Calculated properties

[DFT (PBE)] ZrGe2O6 (C222) (remark: doubtful): hole mass (harmonic mean over directions) = 2.843 m_e
[PBE+D3(BJ)] ordered WS1.25Se0.75 (Cm): volume = 18.3 Å³ per atom
[SevenNet-l3i5+D3(BJ) (machine-learned potential)] LaScNb2O8 (I-4): elastic constant C11 = 210.4 GPa, elastic constant C12 = 134.0 GPa, elastic constant C13 = 85.87 GPa, elastic constant C33 = 179.6 GPa, elastic constant C44 = 22.53 GPa
[DFT-LDA] β-mercurous molybdate, +1.6% uniaxial strain along [001]: hole mass (harmonic mean over directions) = 0.780 m_e
[r2SCAN meta-GGA] Cu2Ni2Co (R3m), -0.75% biaxial strain in the (0001) plane: magnetic moment = 0.59 μB per atom
[DFT (PBE)] WZ gallium arsenide: computed smallest direct gap = 0.158 eV; vs lab value: GaAs (sphalerite, F-43m): band gap = 1.43 eV (at Γ)
[PET-MAD-S 1.6 (machine-learned potential)] Sn4PbTe5 (I4/mmm), +1% biaxial strain in the (100) plane: volume = 33.5 Å³ per atom
[DFT (PBEsol)] Sn2RbP3O12 (R-3) (remark: doubtful): hole mass (harmonic mean over directions) = 6.431 m_e
[PET-OMat-S (machine-learned potential)] Pb6S3SeTe2 (P3m1) (remark: doubtful: it relaxed to a cell whose proportions differ from the given one's by over 8%): lowest optical phonon at the zone centre (negative if imaginary) = 14.50 cm⁻¹
[WC] L12 TaIr3 (Pm-3m): density of states within about 0.2 eV of the Fermi level = 0.369 states/eV per atom, mean Fermi velocity = 6.003 10⁵ m/s
[DFT (PBEsol)] titanium orthosilicate (C2), +2% biaxial strain in the (010) plane (remark: doubtful): electron effective mass = 2.02 electron masses
[DFT (PBEsol)] cobalt monophosphide (P6_3/mmc): density of states within about 0.2 eV of the Fermi level = 0.536 states/eV per atom, mean Fermi velocity = 5.124 10⁵ m/s, energy relative to the Pnma structure = 102.3 meV/atom
[PW91] AlYN2 (P4/mmm): shear modulus (Hill average) = 133.6 GPa, Young's modulus (Hill average) = 319.9 GPa, elastic constant C11 = 361.8 GPa, elastic constant C12 = 62.39 GPa, elastic constant C13 = 100.1 GPa
[BLYP] AlZn (Pmma) (remark: doubtful: it relaxed to a cell whose proportions differ from the given one's by over 8%; without LO-TO splitting): highest zone-center phonon = 279 cm⁻¹
[r2SCAN meta-GGA] ScGaO3 (P3m1) (remark: doubtful: it includes the strain energy of another functional's geometry): formation energy = -2.86 eV per atom
[rev-vdW-DF2] ordered W0.5Mo0.5Se2 (P-3m1), +1.5% biaxial strain in the (0001) plane: lattice constant a = 3.352 Å, lattice constant c = 25.93 Å, density = 7.839 g/cm³, mean distance to the nearest neighbour = 2.553 Å, shortest distance from Se to its first shell of neighbours = 2.550 Å, longest distance from Se to its first shell of neighbours = 2.556 Å
[DFT (PBE)] L12-ordered Au3Cu: longitudinal speed of sound in a polycrystal = 3.211 km/s, transverse speed of sound in a polycrystal = 1.282 km/s, elastic Debye temperature = 169.3 K
[r²SCAN+D3(BJ)] silver (R-3m): density of states within about 0.2 eV of the Fermi level = 0.266 states/eV per atom, mean Fermi velocity = 13.79 10⁵ m/s
[PBE+U] Ba2SrCr6O15 (C2): formation energy = -2.35 eV per atom
[DFT (PBEsol)] Al2GaSc3N6 (Amm2): formation energy = -1.45 eV per atom
[DFT (PBEsol)] AlTi4SiC2 (Pm), at 10 GPa: volume = 12.4 Å³ per atom
[PET-OMat-S (machine-learned potential)] ordered Mg0.6Zn0.4S0.6Se0.4 (Cm): lowest optical phonon at the zone centre (negative if imaginary) = 62.44 cm⁻¹
[DFT (PBEsol)] rock-salt SnAs (Fm-3m): formation energy = -0.10 eV per atom
[r²SCAN+D3(BJ)] ordered In0.5Al0.5P0.5Sb0.5 (R3m), +1% biaxial strain in the (0001) plane: volume = 27.5 Å³ per atom